Compound	System	Theory	Distance between the H-Mo neighbours that the load stretches most (at 0% strain) [Å]	Radius of the largest void, to the nearest nucleus (at 0% strain) [Å]
interstitial H at the Σ5 (310)[001] symmetric tilt grain boundary in bcc Mo	boundary decorated with one H atom per 0.31 nm², elongated along its normal at 0 K with the cross-section held fixed, bicrystal cell of 52 sites, smallest width 5.2 Å, interboundary distance 13 Å, strain computed from the undecorated bicrystal's length	r²SCAN	2.17	2.2